Formula & Symmetry & Case & Functional & Remark & Result \\
\hline
silicon & Fd3̄m, no. 227 & slip by 1/6[11-2] on (111), glide set, hole-doped to 10×10²⁰ h⁺/cm³ & r2SCAN meta-GGA & not checked against measurements & unstable stacking fault energy γ_usf with relaxation only normal to the slip plane 1603 mJ/m²; u_max/u_slip on the γ-line, with relaxation only perpendicular to the slip plane 0.5; ideal shear strength (atoms relaxed only normal to the slip plane) 22.19 GPa; generalised stacking fault energy at complete slip, with relaxation restricted to the normal direction 44.0 mJ/m² \\
indium arsenide & F4̄3m, no. 216 & slip by 1/2[1-10] on (111), shuffle-set slip, ε_zz = −3% (z along the slip-plane normal), with the work term for the corresponding constant stress & r2SCAN meta-GGA & not checked against measurements & unstable stacking fault energy γ_usf with relaxation only normal to the slip plane 861 mJ/m²; u_max/u_slip on the γ-line, with relaxation only perpendicular to the slip plane 0.5; ideal shear strength (atoms relaxed only normal to the slip plane) 6.78 GPa \\
ZnTe & F-43m & slip by 1/2[1-10] on (111), in the shuffle set, under 2% tensile biaxial strain in the plane & LDA on r2SCAN geometries & not checked against measurements & unstable stacking energy, atoms relaxed laterally as well as along the fault normal 699 mJ/m² \\
silicon carbide & P6₃mc, no. 186 & slip by 1/3[2-1-10] on (0001), 4H stacking, shuffle set, equibiaxially compressed by 2% in the plane & LDA on r2SCAN geometries & not checked against measurements & unstable stacking fault energy γ_usf with relaxation only normal to the slip plane 3929 mJ/m² \\
zinc selenide & F4̄3m, no. 216 & slip by 1/2[1-10] on (111), shuffle plane, p-type with a carrier density of 2×10²⁰ cm⁻³ & HSE06 on r2SCAN geometries & not checked against measurements & unstable stacking energy, atoms relaxed laterally as well as along the fault normal 739 mJ/m² \\